With r2SCAN, we obtain for a Si dangling bond (backed by two Si and one O) near the interface of SiO2 on Si(001) under 1.5% biaxial tension (0.8 Å into Si from interface 2, EF = E_VBM(Si), H2 molecule reference) (remark: one site in one model; not checked against measurements) an E_f from the H-passivated site, q = +1 of 0.89 eV, an E_f from the H-passivated site, q = 0 of 1.06 eV and an E_f from the H-passivated site, q = -1 of 2.10 eV.